Computed values

crystal; system; method; remark; result
β-silicon nitride; carbon interstitial (Cᵢ), charge +3, Cs symmetry, local vibrational mode: the highest of 3; RPBE at r2SCAN's lattice; -; harmonic wavenumber ν̃ 1210 cm-1
a-InGaO (In:Ga = 1:1); Ga atom (bonded to 5 O at 1.84 to 2.20 Å), pristine, quenched model 3; LAK on r2SCAN geometries; "such values missed their lab check; a learned potential made the glass"; ⁷¹Ga C_Q -18.8 MHz
substitutional nitrogen (N_O) near the interface in an amorphous HfO₂-on-In₃GaZn₂O₈ stack, both layers amorphous; at a depth of 6.4 Å in amorphous In₃GaZn₂O₈ from interface 1; TASK; "one site in one model; the glass itself may hold the carrier; includes a wider rearrangement of the stack; the same calculation in HSE06 missed its lab check"; "(+3/+2) charge transition level above the VBM of amorphous In₃GaZn₂O₈ 0.58 eV; (+2/0) charge transition level above the VBM of amorphous In₃GaZn₂O₈ 0.74 eV; (+2/-1) charge transition level above the VBM of amorphous In₃GaZn₂O₈ 0.76 eV"
α-AlF₃(011̄2) with a single AlF₃ ad-unit; reaction AlI2* + F* → AlFI2(g) at the added Al atom (originally bonded to 5 F), A = 1.92 nm² per surface cell; HSE06-D3(BJ)//r2SCAN+rVV10; "not checked against measurements; a state may be metastable"; energy to desorb the etch product 2.86 eV
solid Al(C13H35N3Si3)Cl (C13H35N3Si3 has SMILES C[Si](C)(C)[N-]CCN(CC[N-][Si](C)(C)C)[Si](C)(C)C); molecular crystal, space group P21/c, 4 formula units per primitive cell; rev-vdW-DF2; -; "volumetric mass density 1.165 g cm⁻³; lattice parameter along the unique axis 10.135 Å"
RuCpEt(CO)2 adsorbed on bare TiN(100); molecular adsorption, coverage 0.86 nm⁻²; r2SCAN+rVV10; -; "shortest C-Ti bond length between adsorbate and surface 2.24 Å; shortest O-Ti bond length between adsorbate and surface 2.13 Å; maximum change in C–O bond length upon adsorption 0.079 Å; maximum change in Ru–C bond length upon adsorption 0.032 Å; largest Δr(C–C) upon adsorption -0.013 Å"
BCl₃ adsorbed on the clean MgO(100) surface; molecular adsorption, coverage 0.71 nm⁻²; r2SCAN+rVV10; a bond of the surface opens; "Bader net charge on the adsorbed molecule or its fragments -0.12 e; ΔE_vac on adsorption 0.99 eV"
gas-phase reaction [BCl2(NEtMe)]2 → 2 BCl2(NEtMe); -; ωB97M-V//PBE0-D3(BJ); not checked against measurements; "298 K dissociation enthalpy 64.1 kJ/mol; Gibbs free energy of reaction at 298 K and 1 bar -13 kJ/mol; Gibbs free energy of reaction at 500 K and 1 bar -63 kJ/mol; Gibbs free energy of reaction at 700 K and 1 bar -111 kJ/mol"
reaction star-C4* → CCC* + C* on Si-terminated PtSi(011) (axes b < a < c); star-C4: three bare carbon atoms around a fourth; harmonic transition-state theory on r2SCAN+rVV10//rev-vdW-DF2; "the same calculation in rev-vdW-DF2 missed its lab check on barriers; the surface itself rearranges"; "log10(k_1/s⁻¹), forward step, T = 200 °C 6.3; log10(k_1/s⁻¹), forward step, T = 300 °C 7.5; log10(k_1/s⁻¹), forward step, T = 400 °C 8.4; log10 of the reverse reaction rate per site in s⁻¹ at unit coverages and 300 °C -0.9"
the aqueous cleavage of the Si-N bond of Si(NH2)3-N(CH3)SiH3 (a cluster model of SiCN) by water (helped by H3PO4); 3 further explicit waters, etchant at 1 mol/L, associative path; PBE0-D3(BJ)/SMD//B3LYP-D4; "this method missed its lab check; in ωB97M-V/SMD it lies below a neighboring minimum, so is no barrier from that side"; "Gibbs free energy change from the isolated reactants to the fifth transition state, which involves 2 hydrogen transfers, at 25 °C -59.5 kJ/mol; Gibbs energy of the seventh transition state relative to the separated reactants (H transfer, 25 °C) -57.6 kJ/mol; Gibbs energy of the eighth transition state relative to the separated reactants (H transfer, 25 °C) -49.5 kJ/mol"
H–Si(100)(2×1) with one Si–H bond per dimer atom; "C atom (in C2H2; bonded to H and C, and to Si of the surface; one of 2 alike) of reacted C2H2 (inserted into a surface Si-Si bond), adsorbed at a surface density of 0.85 × 10¹⁴ per cm²"; r2SCAN on r2SCAN+rVV10 geometries; other products may be lower; ground-state partial charge on C from Bader analysis -0.64 e
the reaction Al(C2H5)2(CH3O)* → Al(C2H5)2* + CH3O* on Al-terminated Al3Ta(110); -; harmonic transition-state theory on rev-vdW-DF2; this method missed its lab check on barriers; "log10(k_1/s⁻¹), forward step, T = 200 °C 8.2; log10(k_1/s⁻¹), forward step, T = 300 °C 9.0; log10(k_1/s⁻¹), forward step, T = 400 °C 9.6; log10 of the reverse reaction rate per site in s⁻¹ at unit coverages and 300 °C 12.7; log10 γ at 300 °C, γ = reaction probability per gas-surface collision 0.0"